Relaxed structures from a DFT study of an O vacancy near the interface of SiO2 on Si(110)

They can include metastable forms and reference structures, such as a clean host or a free molecule. Learned potentials proposed many of the starting structures, and made any amorphous part.

A periodic cell (H6O72Si152), relaxed in r2SCAN:
230
Lattice="10.8886 0 0 0 11.5491 0 -0.1241 0.8352 31.0585" pbc="T T T"
Si 1.514 0.298 0.608
Si 1.412 4.034 0.561
Si 2.896 2.22 0.734
Si 8.213 2.261 0.669
Si 7.916 6.061 0.653
Si 2.825 5.927 0.829
Si 1.588 7.893 0.76
Si 6.696 8.071 0.771
Si 2.807 9.9 0.829
Si 8.013 10.058 0.761
Si 6.712 0.448 0.852
Si 6.754 4.052 0.945
Si 9.511 6.039 2.438
Si 0.005 0.319 2.501
Si 10.868 4.085 2.487
Si 10.856 7.971 2.5
Si 9.46 2.194 2.607
Si 9.518 9.926 2.571
Si 5.41 8.006 2.73
Si 5.393 0.316 2.752
Si 4.035 2.222 2.779
Si 5.418 4.107 2.815
Si 4.113 6.022 2.768
Si 4.074 9.93 2.78
Si 1.291 0.282 4.513
Si 1.287 4.145 4.49
Si 8.188 6.041 4.459
Si 1.292 7.986 4.502
Si 8.183 9.912 4.537
Si 6.827 0.294 4.598
Si 2.624 2.214 4.613
Si 8.217 2.194 4.599
Si 6.849 4.107 4.635
Si 2.647 6.066 4.583
Si 6.839 7.974 4.577
Si 2.644 9.909 4.61
Si 9.498 6.055 6.429
Si 5.423 0.277 6.488
Si 10.859 0.276 6.473
Si 4.056 2.207 6.488
Si 9.516 2.201 6.53
Si 5.428 4.131 6.505
Si 10.856 4.135 6.451
Si 4.057 6.056 6.478
Si 5.431 7.976 6.48
Si 10.852 7.978 6.457
Si 4.057 9.899 6.498
Si 9.503 9.904 6.482
Si 1.349 0.271 8.39
Si 6.771 0.277 8.416
Si 2.701 2.203 8.407
Si 8.135 2.201 8.425
Si 1.344 4.132 8.371
Si 6.775 4.127 8.426
Si 2.706 6.056 8.402
Si 8.131 6.055 8.361
Si 1.341 7.975 8.384
Si 6.772 7.977 8.416
Si 2.707 9.895 8.426
Si 8.131 9.902 8.398
Si 4.054 2.2 10.332
Si 9.504 2.198 10.329
Si -0.028 4.129 10.292
Si 5.414 4.127 10.341
Si 4.059 6.055 10.326
Si 9.5 6.054 10.281
Si -0.021 7.975 10.314
Si 9.506 9.897 10.31
Si -0.023 11.821 10.314
Si 5.413 11.822 10.337
Si 5.422 7.977 10.351
Si 4.057 9.895 10.357
Si 2.678 2.196 12.24
Si 8.139 2.194 12.242
Si 1.329 4.131 12.219
Si 2.694 6.054 12.237
Si 8.143 6.053 12.208
Si 8.155 9.896 12.237
Si 1.328 11.814 12.249
Si 6.786 11.811 12.246
Si 6.785 4.125 12.25
Si 1.331 7.977 12.259
Si 6.785 7.983 12.278
Si 2.695 9.898 12.282
Si 4.063 2.177 14.136
Si 9.514 2.189 14.14
Si -0.03 4.119 14.139
Si 4.081 6.067 14.138
Si 9.5 6.056 14.123
Si 5.405 4.109 14.158
Si -0.026 7.975 14.194
Si 5.417 7.992 14.214
Si 4.037 9.901 14.23
Si 9.495 9.89 14.173
Si -0.027 11.813 14.18
Si 5.417 11.819 14.161
Si 1.452 4.101 15.97
Si 8.076 6.045 15.988
Si 2.707 6.062 16.026
Si 2.759 2.155 16.076
Si 8.202 2.196 16.072
Si 6.778 4.092 16.062
Si 8.081 9.903 16.058
Si 1.311 11.841 16.126
Si 6.778 11.848 16.078
Si 1.299 7.965 16.158
Si 6.715 7.982 16.192
Si 2.667 9.895 16.178
Si 9.501 5.933 17.808
Si 0.172 4.183 17.874
Si 4.107 2.173 18.018
Si 9.622 2.329 17.976
Si 5.433 4.107 18.001
Si 4.02 5.988 17.955
Si 10.684 7.954 18.01
Si 9.409 9.947 17.968
Si 5.449 11.79 18.02
Si 5.291 7.928 18.146
Si -0.061 11.813 18.069
Si 3.994 9.955 18.153
O 8.572 5.531 19.122
H 3.207 2.187 19.211
O 8.607 2.781 19.207
O 1.007 4.326 19.31
O 3.074 5.983 19.305
O 6.349 4.131 19.381
O 8.498 10.04 19.352
O 0.86 11.59 19.426
O 6.423 11.71 19.355
O 3.116 10.219 19.542
O 6.072 7.654 19.599
Si 7.928 4.167 19.716
Si 1.91 5.335 20.206
Si 0.266 7.898 20.297
Si 7.418 10.82 20.258
Si 1.767 10.618 20.352
O 1.024 6.546 20.812
O 1.028 9.249 20.791
H 9.825 7.912 20.939
Si 6.08 8.175 21.119
O 6.624 9.698 21.119
O 8.185 4.224 21.284
O 8.12 11.829 21.31
O 2.562 4.526 21.435
O 2.006 11.401 21.741
O 4.597 8.211 21.794
O 6.949 7.204 22.107
O 3.176 2.081 22.246
O 5.018 3.985 22.359
Si 3.423 3.668 22.465
Si 8.736 4.619 22.725
Si 7.753 0.815 22.788
O 6.683 2.015 22.757
O 9.182 6.183 22.845
Si 2.17 0.985 22.871
O 10.005 3.702 23.092
O 0.784 1.685 23.33
Si 8.076 7.289 23.281
Si 6.141 3.395 23.385
Si 4.404 8.333 23.393
O 8.377 8.891 23.435
O 9.112 1.248 23.529
O 7.04 11.191 23.619
O 7.426 4.347 23.665
O 3.163 9.281 23.774
Si 10.287 2.302 23.859
O 2.96 3.952 24.003
O 4.058 6.859 23.994
O 5.755 8.954 24.066
Si 7.189 9.718 24.21
O 2.795 11.825 24.199
H 0.387 9.783 24.305
O 5.369 3.199 24.806
O 7.765 6.909 24.845
Si 2.519 10.349 24.802
O 0.949 10.055 25.034
Si 3.91 3.7 25.303
O 10.251 2.608 25.454
Si 3.473 6.571 25.478
O 1.859 6.748 25.544
O 7.534 9.865 25.782
O 9.263 5 25.9
O 3.969 5.145 26.039
O 10.173 7.368 26.035
Si 8.768 6.529 26.064
O 3.293 2.598 26.283
O 3.229 10.184 26.276
H 6.054 11.873 26.319
O 4.155 7.686 26.433
Si 9.469 3.531 26.531
Si 0.737 7.061 26.677
O 7.981 2.972 26.882
Si 6.687 10.681 26.901
Si 4.104 9.123 27.1
O 7.972 6.821 27.434
O 1.358 1.285 27.505
O 1.224 8.366 27.506
O 5.536 9.678 27.473
Si 2.6 2.288 27.698
O 0.707 5.864 27.744
O 10.326 3.626 27.917
O 7.582 11.021 28.166
O 2.052 3.672 28.343
O 10.068 11.701 28.262
Si 7.377 3.093 28.399
O 5.788 2.858 28.584
Si 0.663 4.479 28.571
O 3.631 1.515 28.687
O 3.509 8.716 28.686
Si 0.703 11.96 28.693
O 7.533 4.663 28.809
Si 7.342 6.274 28.819
Si 1.746 9.032 28.849
O 1.604 10.61 28.777
O 5.767 6.837 28.876
Si 8.649 11.86 29.022
O 8.162 1.853 29.117
Si 4.767 2.169 29.648
Si 4.71 7.739 29.708
O 0.715 1.142 30.137
O 0.501 4.813 30.143
O 8.186 6.867 30.07
O 1.07 8.471 30.173
O 8.808 11.129 30.449
O 3.656 6.844 30.494
O 5.467 8.867 30.542
O 5.584 1.12 30.554
O 3.955 3.18 30.622
H 3.629 10.706 30.738
H 5.707 4.932 30.835

A periodic cell (H6O72Si152, charge +1, net moment 1 μB), relaxed in HSE06:
230
Lattice="10.8886 0 0 0 11.5491 0 -0.1241 0.8352 31.0585" pbc="T T T"
Si 1.527 0.276 0.627
Si 1.434 4.025 0.559
Si 7.934 6.079 0.655
Si 2.901 2.2 0.752
Si 2.832 5.926 0.822
Si 1.584 7.883 0.763
Si 6.666 8.048 0.791
Si 2.808 9.879 0.849
Si 8.006 10.002 0.754
Si 6.605 0.302 0.869
Si 6.685 4.127 0.928
Si 7.959 2.2 0.951
Si 0.025 0.276 2.511
Si 0.004 4.101 2.485
Si 9.507 6.032 2.453
Si 10.857 7.959 2.502
Si 9.531 2.179 2.64
Si 9.512 9.908 2.568
Si 5.351 0.282 2.806
Si 4.028 2.208 2.794
Si 5.409 4.093 2.846
Si 4.103 6.01 2.772
Si 5.402 7.986 2.755
Si 4.05 9.895 2.809
Si 1.295 0.264 4.529
Si 1.289 4.132 4.501
Si 8.193 6.034 4.472
Si 1.283 7.965 4.508
Si 8.186 9.892 4.54
Si 6.832 0.271 4.609
Si 2.622 2.2 4.628
Si 8.207 2.181 4.597
Si 6.857 4.103 4.644
Si 2.647 6.051 4.591
Si 6.839 7.96 4.591
Si 2.634 9.885 4.636
Si 9.501 6.044 6.438
Si 5.423 0.265 6.495
Si 10.86 0.261 6.48
Si 4.059 2.196 6.494
Si 9.522 2.188 6.524
Si 5.429 4.119 6.51
Si 10.856 4.125 6.455
Si 4.06 6.044 6.482
Si 5.432 7.964 6.49
Si 10.854 7.964 6.463
Si 4.06 9.885 6.509
Si 9.506 9.89 6.484
Si 1.355 0.261 8.392
Si 6.775 0.266 8.417
Si 2.704 2.193 8.409
Si 8.133 2.192 8.415
Si 1.349 4.122 8.37
Si 6.777 4.119 8.427
Si 2.709 6.046 8.403
Si 8.132 6.045 8.364
Si 1.347 7.965 8.385
Si 6.775 7.967 8.421
Si 2.711 9.886 8.432
Si 8.133 9.891 8.397
Si 4.059 2.192 10.329
Si 9.51 2.191 10.315
Si -0.025 4.122 10.286
Si 5.415 4.12 10.338
Si 4.064 6.047 10.324
Si 9.505 6.047 10.276
Si -0.017 7.967 10.31
Si 9.511 9.889 10.304
Si -0.021 11.813 10.308
Si 5.416 11.815 10.334
Si 5.425 7.969 10.353
Si 4.064 9.888 10.357
Si 2.679 2.191 12.229
Si 8.142 2.189 12.225
Si 1.335 4.127 12.208
Si 6.791 4.12 12.24
Si 2.697 6.05 12.23
Si 8.147 6.048 12.198
Si 1.337 7.972 12.249
Si 8.16 9.891 12.229
Si 1.334 11.808 12.238
Si 6.793 11.805 12.237
Si 6.792 7.978 12.274
Si 2.7 9.893 12.276
Si 4.071 2.175 14.116
Si 9.524 2.187 14.118
Si -0.025 4.118 14.125
Si 5.408 4.107 14.141
Si 4.088 6.066 14.126
Si 9.508 6.055 14.107
Si 5.421 11.816 14.146
Si -0.02 7.972 14.18
Si 5.422 7.99 14.206
Si 4.043 9.898 14.218
Si 9.503 9.886 14.16
Si -0.022 11.81 14.163
Si 1.466 4.101 15.947
Si 8.21 2.196 16.045
Si 6.79 4.091 16.034
Si 8.078 6.047 15.963
Si 2.715 6.064 16.013
Si 8.083 9.903 16.04
Si 2.769 2.155 16.053
Si 1.304 7.964 16.142
Si 1.323 11.842 16.101
Si 6.786 11.848 16.055
Si 6.718 7.982 16.184
Si 2.67 9.894 16.16
Si 0.181 4.19 17.846
Si 9.508 5.935 17.778
Si 9.636 2.335 17.944
Si 4.036 5.98 17.941
Si 9.416 9.958 17.945
Si 4.123 2.174 17.988
Si 5.453 4.102 17.974
Si 10.68 7.959 17.985
Si -0.05 11.82 18.038
Si 5.456 11.789 17.994
Si 5.289 7.931 18.142
Si 3.994 9.961 18.136
O 8.581 5.527 19.085
H 3.222 2.192 19.178
O 8.629 2.783 19.177
O 6.371 4.12 19.348
O 1.009 4.336 19.281
O 3.099 5.947 19.29
O 8.517 10.069 19.331
O 6.424 11.702 19.327
O 0.866 11.603 19.394
O 3.121 10.245 19.52
O 6.062 7.668 19.598
Si 7.948 4.164 19.686
Si 1.915 5.332 20.182
Si 7.427 10.832 20.235
Si 0.279 7.906 20.269
Si 1.767 10.634 20.325
O 1.037 9.26 20.748
O 1.046 6.559 20.771
H 9.846 7.914 20.924
Si 6.095 8.191 21.115
O 6.65 9.706 21.1
O 8.217 4.228 21.252
O 8.108 11.849 21.291
O 2.535 4.523 21.427
O 1.979 11.413 21.721
O 4.622 8.234 21.807
O 6.964 7.232 22.112
O 3.138 2.088 22.255
O 4.99 3.974 22.34
Si 3.395 3.671 22.457
Si 8.723 4.625 22.704
Si 7.738 0.819 22.77
O 6.665 2.014 22.751
O 9.174 6.185 22.847
Si 2.135 0.985 22.861
O 9.977 3.707 23.116
O 0.752 1.682 23.332
Si 8.081 7.297 23.293
Si 6.12 3.397 23.36
Si 4.428 8.351 23.401
O 9.087 1.251 23.525
O 8.389 8.893 23.477
O 7.395 4.362 23.618
O 7.037 11.189 23.598
O 3.191 9.301 23.776
Si 10.258 2.3 23.861
O 2.954 3.975 23.998
O 4.071 6.886 24.013
O 5.774 8.957 24.092
Si 7.199 9.734 24.224
O 2.752 11.823 24.192
H 0.379 9.815 24.301
O 5.36 3.21 24.791
Si 2.515 10.347 24.796
O 7.779 6.903 24.857
O 0.958 10.01 25.038
Si 3.908 3.72 25.287
O 10.221 2.587 25.464
Si 3.497 6.591 25.493
O 1.884 6.756 25.579
O 7.526 9.933 25.799
O 9.223 4.968 25.928
O 3.988 5.158 26.035
Si 8.769 6.507 26.073
O 10.182 7.324 26.062
H 5.935 11.885 26.214
O 3.279 2.627 26.276
O 3.229 10.186 26.273
O 4.183 7.7 26.458
Si 9.475 3.511 26.555
Si 0.753 7.059 26.697
Si 6.639 10.775 26.863
O 8.013 2.936 26.988
Si 4.123 9.149 27.099
O 7.973 6.798 27.446
O 1.355 1.307 27.539
O 1.215 8.374 27.521
O 5.539 9.739 27.493
Si 2.605 2.304 27.69
O 0.739 5.877 27.783
O 10.358 3.634 27.922
O 7.507 11.294 28.093
O 10.04 11.77 28.3
O 2.076 3.679 28.367
Si 7.407 3.115 28.485
Si 0.687 4.483 28.58
O 3.648 1.527 28.661
O 5.828 2.847 28.658
O 3.514 8.736 28.69
Si 0.688 11.98 28.714
Si 7.351 6.294 28.839
O 1.571 10.62 28.789
O 7.546 4.68 28.909
O 5.78 6.853 28.903
Si 1.744 9.046 28.85
Si 8.619 11.944 29.043
O 8.22 1.959 29.324
Si 4.763 2.144 29.654
Si 4.701 7.758 29.702
O 8.201 6.9 30.082
O 0.709 1.132 30.173
O 0.5 4.782 30.161
O 1.085 8.481 30.181
O 8.722 11.094 30.409
O 3.659 6.855 30.494
O 5.538 1.049 30.551
O 5.456 8.868 30.56
O 3.969 3.138 30.654
H 5.642 4.93 30.824
H 3.629 10.684 30.761

A periodic cell (H12O145Si304, charge +1, net moment 1 μB), relaxed in HSE06:
461
Lattice="10.8886 11.5491 0 -10.8886 11.5491 0 -0.1241 0.8352 31.0585" pbc="T T T"
Si 1.464 4.07 0.517
Si -9.353 11.827 0.64
Si 1.532 11.864 0.648
Si 1.493 15.585 0.599
Si -2.935 17.66 0.649
Si 2.828 6.024 0.681
Si -2.948 6.065 0.662
Si 1.425 7.902 0.678
Si 2.734 9.86 0.737
Si -2.962 13.728 0.651
Si -4.24 8.014 0.806
Si 6.694 8.076 0.846
Si -8.08 9.874 0.843
Si -2.869 9.931 0.788
Si 8.053 10.004 0.782
Si -4.282 11.788 0.841
Si 2.941 13.745 0.797
Si -8.001 13.757 0.768
Si 2.859 17.489 0.847
Si 1.587 19.427 0.756
Si 6.628 11.833 0.884
Si -4.216 15.704 0.862
Si 6.694 15.666 0.941
Si 7.963 13.742 0.964
Si 0.038 0.283 2.522
Si 0.031 4.124 2.464
Si -1.372 6.042 2.464
Si 0.003 11.836 2.498
Si -1.402 13.732 2.464
Si -0.002 15.644 2.468
Si -1.377 17.584 2.452
Si -0.021 19.507 2.505
Si -1.332 2.196 2.632
Si -0.012 7.96 2.559
Si -1.374 9.897 2.607
Si -1.349 21.464 2.591
Si 4.053 6.045 2.697
Si 3.991 9.88 2.725
Si -5.487 7.983 2.773
Si 5.386 7.999 2.77
Si -6.834 9.894 2.801
Si -5.523 11.827 2.795
Si 5.336 11.801 2.796
Si -6.846 13.764 2.791
Si 4.062 13.756 2.825
Si -5.498 15.679 2.788
Si 4.116 17.561 2.797
Si 5.425 15.647 2.863
Si 1.299 4.139 4.491
Si -2.687 6.037 4.478
Si 1.291 7.965 4.543
Si 8.188 9.891 4.544
Si -9.578 11.824 4.532
Si 1.281 11.82 4.515
Si -2.706 13.749 4.476
Si 1.28 15.67 4.49
Si -2.703 17.593 4.463
Si 1.292 19.515 4.507
Si 2.661 6.055 4.572
Si -4.042 7.964 4.599
Si 6.825 7.968 4.599
Si -8.248 9.889 4.631
Si -2.703 9.901 4.562
Si 2.63 9.893 4.602
Si -4.06 11.826 4.604
Si 6.829 11.813 4.594
Si 2.622 13.747 4.63
Si 8.212 13.728 4.581
Si -8.251 13.76 4.626
Si -4.058 15.673 4.601
Si 2.64 17.591 4.594
Si 6.871 15.656 4.656
Si -0.029 4.126 6.444
Si -1.381 6.048 6.443
Si -1.387 13.747 6.434
Si -0.041 15.676 6.439
Si -1.393 17.599 6.429
Si -0.023 0.265 6.476
Si -1.367 2.189 6.513
Si 4.064 6.049 6.469
Si -5.458 7.963 6.489
Si -0.032 7.968 6.484
Si 5.429 7.973 6.497
Si -6.824 9.89 6.503
Si -1.381 9.895 6.496
Si 4.055 9.896 6.484
Si -5.466 11.824 6.492
Si -0.037 11.822 6.464
Si 5.427 11.819 6.487
Si 4.058 13.745 6.496
Si -6.826 13.754 6.496
Si -5.455 15.675 6.494
Si 5.431 15.668 6.512
Si 4.058 17.59 6.482
Si -0.034 19.516 6.457
Si -1.38 21.443 6.483
Si 1.349 4.126 8.363
Si -2.755 6.046 8.363
Si 2.711 6.049 8.392
Si -4.114 7.969 8.419
Si 1.35 7.971 8.394
Si 6.773 7.975 8.423
Si -8.177 9.889 8.425
Si -2.758 9.895 8.402
Si 2.708 9.897 8.414
Si 8.134 9.895 8.394
Si -9.532 11.816 8.388
Si -4.113 11.822 8.41
Si 1.346 11.821 8.381
Si 6.775 11.82 8.411
Si -8.183 13.748 8.409
Si -2.754 13.747 8.36
Si 2.703 13.747 8.409
Si 8.135 13.744 8.408
Si -4.109 15.673 8.411
Si 1.342 15.672 8.359
Si 6.777 15.67 8.428
Si -2.757 17.601 8.358
Si 2.705 17.595 8.399
Si 1.347 19.518 8.378
Si -1.378 2.195 10.308
Si -0.024 4.126 10.28
Si -1.382 6.052 10.275
Si 4.065 6.051 10.315
Si -5.465 7.971 10.349
Si -0.015 7.972 10.316
Si -6.824 9.893 10.35
Si -1.378 9.893 10.308
Si 4.059 9.896 10.346
Si -10.907 11.818 10.304
Si -5.471 11.82 10.328
Si -0.023 11.818 10.301
Si 5.416 11.819 10.327
Si -6.828 13.747 10.327
Si -1.382 13.745 10.276
Si 4.057 13.745 10.328
Si -5.47 15.673 10.328
Si -0.028 15.675 10.277
Si 5.415 15.671 10.337
Si -1.384 17.603 10.272
Si 4.062 17.599 10.321
Si -0.017 19.521 10.304
Si -1.376 21.443 10.301
Si 5.422 7.976 10.352
Si 1.336 4.131 12.203
Si -2.741 6.053 12.195
Si 2.7 6.053 12.225
Si -2.728 9.895 12.233
Si 8.16 9.895 12.223
Si -9.553 11.813 12.234
Si -4.095 11.81 12.232
Si 1.33 11.812 12.233
Si 6.792 11.809 12.231
Si -8.207 13.745 12.228
Si -2.745 13.744 12.197
Si 2.676 13.744 12.228
Si 8.142 13.742 12.218
Si -4.097 15.675 12.233
Si 1.331 15.68 12.202
Si 6.791 15.674 12.237
Si -2.742 17.604 12.196
Si 2.696 17.601 12.227
Si 1.337 19.525 12.243
Si -4.096 7.982 12.269
Si 1.338 7.976 12.253
Si 6.79 7.984 12.274
Si -8.188 9.897 12.269
Si 2.699 9.897 12.271
Si -1.364 2.191 14.11
Si -0.025 4.123 14.118
Si -1.381 6.06 14.104
Si 4.087 6.07 14.124
Si -5.466 11.822 14.143
Si 5.419 11.819 14.14
Si -6.815 13.731 14.115
Si -1.365 13.74 14.094
Si 4.07 13.729 14.114
Si -5.477 15.663 14.141
Si -0.027 15.673 14.12
Si 5.407 15.66 14.138
Si -1.386 17.609 14.109
Si 4.087 17.618 14.123
Si -5.468 7.994 14.199
Si -0.018 7.976 14.184
Si 5.421 7.994 14.208
Si -6.844 9.903 14.211
Si -1.387 9.89 14.167
Si 4.04 9.901 14.22
Si -0.022 11.814 14.16
Si -0.02 19.524 14.174
Si -1.386 21.439 14.153
Si -0.021 23.364 14.158
Si 1.466 4.107 15.94
Si 1.465 15.654 15.943
Si -2.814 6.052 15.957
Si 2.717 6.069 16.015
Si -2.809 9.906 16.048
Si 8.078 9.902 16.028
Si 6.784 11.849 16.045
Si 8.206 13.747 16.033
Si -2.675 13.75 16.024
Si -4.098 15.643 16.039
Si 6.789 15.642 16.031
Si -2.813 17.603 15.971
Si 2.718 17.616 16.014
Si 1.3 7.969 16.149
Si -9.561 11.848 16.093
Si 1.325 11.846 16.098
Si -4.1 11.854 16.051
Si -8.115 13.714 16.052
Si 2.771 13.71 16.051
Si 1.306 19.515 16.134
Si -4.176 7.985 16.178
Si 6.708 7.986 16.193
Si -8.219 9.898 16.151
Si 2.669 9.899 16.168
Si 0.172 4.196 17.831
Si -1.386 5.943 17.77
Si 0.183 15.743 17.845
Si -1.38 17.486 17.784
Si -1.256 2.337 17.928
Si 4.035 5.98 17.947
Si -1.247 13.884 17.923
Si 4.037 17.529 17.946
Si -1.466 21.507 17.923
Si -0.217 7.966 17.991
Si -1.477 9.971 17.957
Si -5.432 11.795 17.991
Si -0.047 11.824 18.035
Si 5.457 11.79 17.987
Si -6.762 13.731 17.991
Si 4.126 13.726 17.986
Si -5.426 15.657 17.99
Si 5.456 15.654 17.973
Si -0.203 19.511 17.977
Si -0.05 23.374 18.024
Si -5.601 7.934 18.138
Si -6.895 9.966 18.126
Si 5.276 7.938 18.161
Si 3.982 9.976 18.158
O -2.312 5.529 19.075
O -2.277 14.32 19.138
O -2.295 17.069 19.097
H -7.665 13.741 19.179
H 3.226 13.741 19.177
O 8.624 14.333 19.159
O 0.993 4.339 19.268
O 3.092 5.934 19.292
O 8.523 10.058 19.306
O -4.475 11.704 19.329
O 6.436 11.701 19.309
O 6.372 15.673 19.349
O 1.009 15.89 19.281
O 3.109 17.481 19.301
O -2.358 10.11 19.352
O -10.026 11.609 19.381
O 0.855 11.612 19.398
O -4.508 15.678 19.366
O -7.77 10.254 19.507
O 3.122 10.295 19.542
O -4.812 7.681 19.585
O 6.046 7.662 19.611
Si -2.939 4.164 19.679
Si -2.926 15.7 19.69
Si 1.9 5.326 20.179
Si 7.441 10.827 20.215
Si 1.913 16.883 20.191
Si 0.278 7.911 20.273
Si -9.122 10.647 20.315
Si 1.755 10.657 20.349
Si -3.466 10.855 20.253
Si 0.28 19.468 20.262
O 1.052 9.258 20.733
O 1.037 20.823 20.741
O 1.038 6.557 20.766
O 1.05 18.123 20.759
H -1.04 7.926 20.936
H -1.043 19.475 20.912
Si -4.789 8.195 21.107
Si 6.096 8.194 21.129
O -4.234 9.709 21.102
O 6.667 9.702 21.079
O -2.65 4.222 21.24
O -2.602 15.713 21.248
O -2.824 11.888 21.317
O 8.139 11.852 21.25
O 2.502 4.498 21.416
O 2.509 16.083 21.45
O -8.903 11.436 21.702
O -6.27 8.23 21.782
O 4.63 8.259 21.825
O 1.916 11.433 21.75
O -3.932 7.227 22.104
O -3.915 18.776 22.11
O -7.749 13.644 22.31
O 3.057 13.638 22.28
O -5.927 15.545 22.333
O 4.957 15.488 22.326
Si -7.517 15.237 22.474
Si 3.359 15.209 22.476
Si -2.177 4.617 22.705
Si 7.742 12.359 22.729
O 6.671 13.556 22.694
Si -2.159 16.172 22.707
O -1.73 6.178 22.849
Si -3.195 12.393 22.804
O -4.28 13.579 22.803
O -1.703 17.731 22.806
Si -8.761 12.528 22.874
Si 2.065 12.534 22.918
O -0.927 3.7 23.131
O -0.929 15.277 23.219
O 0.742 1.674 23.333
Si -2.826 7.287 23.299
Si 6.104 14.918 23.33
Si -2.789 18.837 23.288
Si -6.468 8.331 23.378
Si 4.446 8.374 23.428
O 0.698 13.246 23.42
Si -4.8 14.992 23.37
O -2.527 8.883 23.486
O 7.029 11.166 23.517
O 9.078 12.789 23.508
O -2.461 20.43 23.453
O -3.522 4.351 23.59
O -3.884 11.191 23.609
O -1.86 12.834 23.57
O -3.518 15.952 23.58
O -7.732 9.25 23.742
O 3.23 9.345 23.809
Si -0.643 2.286 23.863
O 2.929 4.037 24.001
O 4.047 6.91 24.014
Si -0.684 13.857 23.958
O 2.955 15.524 24.025
O 4.12 18.405 23.99
O 5.832 8.935 24.077
O -5.14 8.962 24.074
Si -3.715 9.733 24.223
Si 7.239 9.737 24.194
O -8.166 11.775 24.189
O 2.714 11.845 24.238
H 0.339 21.286 24.245
H 0.492 9.259 24.566
O 0.862 10.114 24.779
Si -8.419 10.289 24.764
Si 2.461 10.351 24.812
O 5.36 14.7 24.762
O -5.548 14.872 24.811
O -3.129 6.875 24.858
O -3.057 18.427 24.852
O 0.909 21.507 24.981
Si 3.928 15.233 25.294
Si -7.011 15.369 25.301
O -0.682 2.552 25.467
Si 3.512 6.715 25.533
Si 3.57 18.105 25.479
O 1.902 6.948 25.649
O -0.772 14.127 25.563
O 1.966 18.296 25.567
O 7.628 10.009 25.736
O -3.404 9.917 25.801
O -1.683 4.931 25.929
O -0.713 7.284 26.025
O 4.062 16.676 26.028
O -0.61 18.72 25.968
O 3.921 5.245 26.066
Si -2.127 6.474 26.066
H 6.342 12.181 26.114
O -1.849 16.462 26.137
Si -2.095 18.056 26.101
O -7.721 10.113 26.245
O 3.034 10.166 26.325
O -7.627 14.241 26.262
O 3.301 14.153 26.294
O -6.639 7.67 26.441
O 4.27 7.836 26.391
H -4.829 11.967 26.368
Si -1.419 3.479 26.563
Si -1.423 15.025 26.741
Si 0.823 18.574 26.675
Si 0.725 7.074 26.753
Si 6.752 10.929 26.757
Si -4.244 10.741 26.914
O 8.008 14.459 27.002
Si -6.796 9.112 27.079
Si 4.105 9.26 27.132
O 5.479 10.064 27.186
O -2.916 6.763 27.445
O -2.734 14.368 27.439
O -2.767 18.638 27.448
O -5.416 9.761 27.479
O -9.463 12.825 27.546
O 1.187 19.931 27.492
O 1.358 12.883 27.585
O 0.737 5.786 27.704
O 1.018 8.33 27.709
Si 2.646 13.834 27.722
Si -8.24 13.861 27.689
O 0.893 17.439 27.803
O -0.528 3.578 27.925
O -0.385 15.215 27.969
O 7.567 11.244 28.102
O -3.361 11.043 28.211
O 10.078 11.779 28.31
O 2.083 3.643 28.417
O -0.993 12.086 28.408
O 2.199 15.233 28.415
O -1.205 9.48 28.495
Si 7.416 14.639 28.504
Si 0.687 4.443 28.573
O -7.133 13.113 28.605
Si 0.822 16.056 28.617
O -7.391 8.684 28.67
O 3.798 8.85 28.671
Si -10.162 11.973 28.719
O 3.679 13.029 28.677
O 5.839 14.375 28.683
O -3.472 16.53 28.725
Si -3.534 6.27 28.842
O -9.302 10.597 28.805
Si 0.573 12.149 28.784
Si -3.412 14.935 28.799
Si -3.478 18.127 28.802
Si 1.73 20.568 28.838
O -3.333 4.657 28.923
O -5.107 6.832 28.9
Si 0.354 9.215 28.867
O 1.124 10.636 28.941
Si -1.935 10.87 28.896
O -4.939 14.437 28.89
O -4.999 18.676 28.89
Si 8.651 11.924 29.053
O 8.236 13.488 29.34
Si -6.186 7.737 29.697
Si 4.736 7.97 29.66
Si 4.785 13.648 29.676
Si -6.09 13.671 29.702
O 0.487 4.779 30.145
O -2.696 6.884 30.088
O -2.572 14.493 30.124
O -2.598 18.572 30.101
O -10.139 12.682 30.174
O 0.732 12.903 30.205
O 0.603 16.38 30.185
O 1.087 20 30.176
O 0.444 8.544 30.33
O 8.765 11.093 30.432
O 3.759 6.963 30.467
O -2.067 10.897 30.497
O 3.673 18.39 30.51
O -5.432 8.851 30.556
O -5.407 12.492 30.571
O 5.579 12.56 30.561
O 5.495 8.987 30.656
H 3.561 10.712 30.661
O -6.92 14.641 30.692
O 4 14.638 30.689
H -7.262 10.676 30.755
H 5.645 16.469 30.842
H -5.29 16.58 30.783
